First-principles data

According to SevenNet-0 (machine-learned potential), BiSbTe$_4$ [No. 12] (remark: doubtful: it relaxed to a cell whose proportions differ from the given one's by over 8%) has a formation energy of -0.18 eV per atom.
At the DFT-LDA level, spinel MgGa$_2$O$_4$ [No. 227] shows a calculated direct gap E$_g$,dir of 3.503 eV.
At the rev-vdW-DF2 level, AuInAsCl [P3m1] (remark: doubtful) shows an average v$_F$ of 3.881 10⁵ m/s.
When WN (δ, WC-type, P-6m2) is measured, the formation enthalpy is -24.5 kJ/mol (298 K). According to GGA-PBE, WN [No. 194] (remark: doubtful: it includes the strain energy of another functional's geometry) has a formation energy of -0.18 eV per atom.
At the SevenNet-0 (machine-learned potential) level, Ca3BPO3 [P63/mmc] shows a lowest zone-center optical phonon frequency (negative if imaginary) of 74.54 cm^-1.
According to PBE+D3(BJ), trigonal Zn2AsBr [P3m1, trigonal] has a density of states within about 0.4 eV of the Fermi energy of 0.245 states/eV per atom.
According to Stillinger-Weber (force field), ordered Cd$_{0.75}$Zn$_{0.25}$S$_{0.25}$Se$_{0.75}$ [No. 8] ((001) biaxial strain, ε = +2%) has a strain energy E$_s$ of 7.165 meV/atom and a half-trace of the in-plane stress tensor (compression negative) of 2.203 GPa.
At the GGA-PBEsol level, ScInO$_3$ [No. 155] shows a calculated band gap of 2.87 eV.
At the GGA-PBEsol level, TaMoCo$_6$ [No. 187] ((0001) biaxial strain, ε = -0.75%) shows a cell parameter a of 5.031 Å, a c-axis length of 4.080 Å, a ρ of 11.71 g/cm3, an average nearest-neighbor distance ⟨d$_{NN}$⟩ of 2.439 Å, a minimum first-shell coordination distance d$_{min}$ of Ta of 2.516 Å and a longest Ta bond length in the first coordination shell of 2.549 Å.
At the PET-OMAD-S (machine-learned potential) level, GeSc$_2$Se$_2$Te$_2$ [No. 44] shows a cell volume per atom of 25.4 A^3/atom.
According to GFN1-xTB (tight binding), ordered GaP$_{0.2}$As$_{0.8}$ [No. 160] (biaxially strained by +2% in the (0001) plane, cell otherwise fixed) has a strain energy E$_s$ of 7.864 meV/atom and a half-trace of the in-plane stress tensor (compression negative) of 2.547 GPa.
According to DFT-LDA, HfSi$_2$CGe$_2$ [No. 156] has a density of states within about 0.2 eV of the Fermi energy of 0.427 states/eV per atom.